First-principles data

When Co7Ag (space group Fm-3m, #225) (at the lattice parameters of Co7Cu) is calculated with HSE06, the lowest optical phonon frequency at Γ (imaginary shown as negative) is 124.9 1/cm.
When InAl2B2N5 (space group Imm2, #44) (+3% strain applied along the [001] axis) is calculated with r2SCAN, the strain energy E_s is 9.363 meV/atom and the stress along the uniaxial loading direction (positive for tension) is 11.13 GPa.